Simulation summary

olivine-type Mg2SnS4
functional: DFT-r2SCAN
formation energy: -1.16 eV/atom